{"compound": "CsF8Ga3", "space_group": "#129", "method": "r²SCAN+rVV10", "energy of formation [eV/atom]": -2.81}
{"compound": "Au3Li4Na2Sn3", "space_group": "#156", "method": "r²SCAN+rVV10", "volume [Å³/atom]": 18.4}